First-principles data

TiC (space group Fm-3m), interstitial Cl, another low site, Cl takes a site of C and pushes that atom out, Cl next to 6 Ti and 5 C, host C displaced off the lattice sites, 0.05 Å from the nearest ideal C site; r2SCAN meta-GGA; nearest Cl–Ti separation: 2.37 Å; nearest Cl–C separation: 2.88 Å